Computed values

Task: estimate the r2SCAN+rVV10 result for the reaction O-H* + SiH2(NEt2)2 → O-SiH2(NEt2)* + HNEt2 (SiH2(NEt2)2 = bis(diethylamino)silane) on amorphous SiO2 with 4.1 OH per nm² (1.45 nm² cell) (remark: one patch of a glass that a learned potential made; the reference surface relaxed to a lower form; the slab has a lower form).
Answer: length of the new Si-O bond in the product 1.68 Å